First-principles data

| Crystal | Case | Functional | Remark | Result |
|---|---|---|---|---|
| clean RuAl(110) surface | surface Ru atom (bonded to 6 Al and 4 Ru, and to 2 C of the adsorbate; 0.2 Å above the adsorbate-free surface's top heavy atom; one of 2 alike) beside intact adsorbed Cr(CO)6, adsorbate coverage of 1.00 per nm² | RPBE ΔSCF on r²SCAN+rVV10 geometries | its lab check passed, but had no case like this; its calibration, in a metal, may not carry over; at best metastable, as a reacted form is lower | Fermi-referenced Ru 3d5/2 XPS binding energy calibrated to a single measured peak 279.22 eV |
| uncovered (0001) face of ruthenium | surface Ru atom (bonded to 9 Ru, and to O of the adsorbate; level with the adsorbate-free surface's top heavy atom) beside intact adsorbed MeCHO, adsorbate coverage of 0.99 per nm² | r²SCAN ΔSCF on r²SCAN+rVV10 geometries | at best metastable, as a reacted form is lower | Fermi-referenced Ru 3d5/2 XPS binding energy calibrated to a single measured peak 279.82 eV; ΔEB(Ru 3d5/2) relative to the substrate line -0.18 eV; Ru 3d5/2 core-level shift excluding final-state screening, relative to the same line of the substrate -0.11 eV; screening component of the substrate-referenced ruthenium 3d5/2 binding-energy shift -0.07 eV |